First-principles data

Calculations on recoil-free γ-ray resonance absorption by antimony-121 in Ca2Rh4Sb3Zn [P-4m2, No. 115] with DFT-r2SCAN yield an average isomer shift relative to InSb of 2.02 mm/s.
Calculations on AlOs2V2 [I4/mmm, No. 139] with DFT-r2SCAN yield a DOS at the Fermi level of 0.27 per eV per atom.
With DFT-r2SCAN, we obtain for Nb8Ta3 [C2/m, No. 12] an average atomic basin volume of tantalum from Bader analysis of 19.1 Å³ and an average atomic basin volume of niobium from Bader analysis of 17.6 Å³.
Calculations on MgZn3(CO3)4 [R-3] with DFT-r2SCAN yield a Pugh ratio (K/G) of 2.14, a longitudinal acoustic velocity of 7.19 km s⁻¹, a S-wave velocity VS of 3.86 km s⁻¹, a vm of 4.31 km s⁻¹, a T_Debye of 610 K and a κ_min of 1.9 W/(m K).
With DFT-r2SCAN, we obtain for AgCoTi4 [P4/mmm, No. 123] a saturation magnetization of 0.065 T and a spin polarisation at the Fermi level of 6 %.
Calculations on CoCuO3 [R-3, No. 148] with r2SCAN+U shifted to the HSE06 gap yield a zero-frequency electronic refractive index of 3.18, an ε∞ of 10.1, a refractive index at 589 nm of 4.15, a birefringence in the long-wavelength limit of 0.087, a birefringence at a wavelength of 589 nm of 0.209 and a direct absorption onset at α = 1 μm⁻¹ of 2.31 eV.
Calculations on TiRhGa [P63/mmc] with DFT-r2SCAN yield a DOS at the Fermi level of 0.34 per eV per atom.
With DFT-r2SCAN, we obtain for Hf4NbRu5 [P4/mmm, No. 123] an interband part of Im ε(ω) at a photon energy of 3 eV of 20 and an interband part of Im ε(ω) at a photon energy of 5 eV of 15.
With DFT-r2SCAN, we obtain for Al3Fe4W [P4/mmm, No. 123] a calculated SOC-corrected band gap of 0.00 eV.
With DFT-r2SCAN, we obtain for Co2Sc3Si4 [C2/m, No. 12] a Sc 3d partial density of states at the Fermi level per eV per Sc atom of 0.71, a Co 3d partial density of states at the Fermi level per eV per Co atom of 0.77 and a Si 3p partial density of states at the Fermi level per eV per Si atom of 0.20.
Calculations on Ba2Ga3Rh2 [C2/m, No. 12] with DFT-r2SCAN yield an average atomic basin volume of barium from Bader analysis of 27.5 Å³, an average atomic basin volume of rhodium from Bader analysis of 23.3 Å³ and an average atomic basin volume of gallium from Bader analysis of 19.8 Å³.
With DFT-r2SCAN, we obtain for Fe4Ir15V [P4/mmm, No. 123] a size of the spin moment per iron atom with spin-orbit interaction included of 3.22 Bohr magnetons.
Calculations on O8P2TaTl [P-3m1, No. 164] with DFT-r2SCAN yield an average electron effective mass of 1.10 m_e.
Calculations on CCo6Mn2 [Fm-3m, No. 225] with DFT-r2SCAN yield an interband part of Im ε(ω) at a photon energy of 3 eV of 19 and an interband part of Im ε(ω) at a photon energy of 5 eV of 7.6.
With r2SCAN shifted to the HSE06 gap + SOC, we obtain for NpO6SrY [P-31c, No. 163] an index of refraction at 589 nm for light polarized perpendicular to the c-axis of 2.10 and a refractive index at 589 nm for light polarized along c of 1.94.
With r2SCAN+U, we obtain for chromium sesquioxide [R-3, No. 148] a me* (∥ ab) of 2.7 m_e and an electron effective mass along c of 2.9 m_e.